First-principles data

Calculations on magnesium diboride (space group #65) with optB88-vdW yield a near-Fermi-level density of states (DOS, window half-width ≈ 0.4 eV) of 0.226 states/eV per atom.
Calculations on the (11-20) surface of Cd2SSe (space group P3m1) (8.4 Å film) with AM05 yield a surface energy per unit area of 0.3 J/m2.
With DFT-r2SCAN, we obtain for Nb₃CN₂ (space group #187) a near-Fermi-level density of states (DOS, window half-width ≈ 0.4 eV) of 0.378 states/eV per atom.
With r²SCAN+rVV10, we obtain for alpha-manganese sulphate a maximum local spin moment of 4.587 Bohr magnetons. As measured, MnSO4 (Cmcm) has an ordered moment of 4.8 μB (orthorhombic, for Mn, 4.2 K).
With DFT-PBE, we obtain for the (100) surface plane of In₂AlAs₂Sb (space group #44) (4.4 Å film) an E_vac − E_CBM of 3.8 eV.
With DFT-PBEsol, we obtain for VRuNb₂O₈ (space group #71) (remark: doubtful) an average distance between V and its 6 nearest neighbours of 1.962 angstrom.
With DFT-PBEsol, we obtain for the (100) surface plane of BaBiO₂Br (space group #107) (6.1 Å film) a surface energy per unit area of 0.7 J/m2.
With DFT-r2SCAN, we obtain for a neutral silicon-site vacancy (V_Si) (site 8 of 8) in HfTi₇Si₈ (space group #6) (32-atom cell, from the pure elements) a defect formation enthalpy ΔHf of 2.7 eV.
Calculations on the (100) surface plane of NaAs (space group #19) (11.8 Å film) with vdW-DF-cx (remark: doubtful: it includes the strain energy of another functional's geometry) yield a surface energy per unit area of 0.6 J/m2.
With DFT (LDA), we obtain for the (100) surface plane of GeSiO₄ (space group #113) (6.5 Å film) an E_vac − E_CBM of 5.6 eV.
With DFT-PBEsol, we obtain for the (100) surface plane of OsRuAl₄ (space group #12) (4.2 Å film) a workfunction of 3.4 eV.
Calculations on the (10-10) surface of Sc2InN3 (space group P-3m1) (11.1 Å film) with DFT-PBEsol yield an E_vac − E_CBM of 3.4 eV.
Calculations on the (010) surface plane of Sc₂InGaN₄ (space group #11) (7.9 Å film) with DFT-r2SCAN yield a valence band maximum below the vacuum level of 4.1 eV.
Calculations on the (100) surface plane of SnSiO₄ (space group #31) (7.4 Å film) with HSE06@PBE yield a calculated bandgap energy of 2.2 eV.
Calculations on Ni2CuSn (space group Cmcm) with MACE-MPA-0 (machine-learned potential) yield an E_f of -0.1 eV per atom.
Calculations on layered perovskite dipotassium manganese tetrafluoride with rSCAN yield a maximum local spin moment of 4.506 Bohr magnetons. In the lab, it shows an ordered moment of 4.54 μB (K2NiF4 type, single crystal, for Mn, 4.2 K, neutron scattering).